Simulation summary

[HSE06-D3(BJ)//r2SCAN+rVV10] bare silicon (001) wafer surface, 2×1 reconstructed, neutral S atom on Si's site, in-plane supercell area 2.36 nm² (remark: r2SCAN+rVV10 missed its lab check; includes a rearrangement of the surface; its electronic state is in doubt; the reference's carrier lies at the surface, so it depends on that one's depth): segregation energy from the ninth to the third atomic layer (between the dimer rows), negative if favourable = -0.26 eV, layer-9-to-layer-4 segregation energy, beneath-dimer-row position, negative values favour segregation = -1.52 eV
[HSE06-D3(BJ)//r2SCAN+rVV10] H-covered Si(001)-2×1, strained by +1.5% in its plane, neutral N atom on Si's site, 2.44 nm² cell (remark: r2SCAN+rVV10 missed its lab check; includes a rearrangement of the surface): segregation energy from the ninth to the third atomic layer (between the dimer rows), negative if favourable = 0.30 eV, segregation energy from the ninth to the third atomic layer (under a dimer row), negative if favourable = -0.58 eV, ΔE_seg (L9 → L4, trough site between dimer rows), <0 favourable = 0.24 eV, layer-9-to-layer-4 segregation energy, beneath-dimer-row position, negative values favour segregation = -0.30 eV, ΔE(9→6), negative when favorable = 0.00 eV